Calculated properties

Compound	Symmetry	System	Functional	Remark	Result
WMo5Co7 intermetallic	R3m	Nb at the W position (Nb_W), 1 out of 4	DFT-r2SCAN	doubtful	net spin magnetization integrated over the cell 46.01 Bohr magnetons
hafnium silicide (Hf5Si3)	P63/mcm	Fe at the Si position (Fe_Si), x_Fe = 5.56%	DFT-PBEsol	-	near-Fermi-level density of states (DOS, window half-width ≈ 0.4 eV) 0.569 states/eV per atom; spin polarisation of the electronic states near the Fermi level -1.44 %; net spin magnetization integrated over the cell 0.984 Bohr magnetons; maximum atom-resolved spin moment 0.881 Bohr magnetons
V3Mo2Pd intermetallic	P4/mmm	(110) facet, d_slab = 8.7 Å	DFT-HSE06	doubtful: it includes the strain energy of another functional's geometry	surface energy 2.51 J/m²
PtCu3 intermetallic	I4/mmm	Au at the Cu position (Au_Cu) (site 2 of 2), 1 out of 24	r2SCAN+SOC	-	near-Fermi-level density of states (DOS, window half-width ≈ 0.4 eV) 0.387 states/eV per atom